| Compound | Space group | Theory | Result |
|---|---|---|---|
| Y₃PtAl₃Ge₂ | P6̄2m, hexagonal | r2SCAN meta-GGA | crystallographic density Dx 6.42 g cm⁻³; decomposition energy ΔEd (compound minus competing phases) -10 meV atom⁻¹; E_coh 5.05 eV/atom; DOS at EF 0.44 per eV per atom |
| KBa₄Bi₃O | I4/mcm, tetragonal | r2SCAN meta-GGA | crystallographic density Dx 5.91 g cm⁻³; decomposition energy ΔEd (compound minus competing phases) -36 meV atom⁻¹; E_coh 3.55 eV/atom |
| Fe₂Si₃ | P3̄m1, trigonal | r2SCAN meta-GGA | crystallographic density Dx 5.59 g cm⁻³; decomposition energy ΔEd (compound minus competing phases) 107 meV atom⁻¹; E_coh 4.84 eV/atom; DOS at EF 0.62 per eV per atom |
| Ho3O2Se | P-3m1 | r2SCAN meta-GGA | crystallographic density Dx 10.12 g cm⁻³; decomposition energy ΔEd (compound minus competing phases) 315 meV atom⁻¹; DOS at EF 0.34 per eV per atom |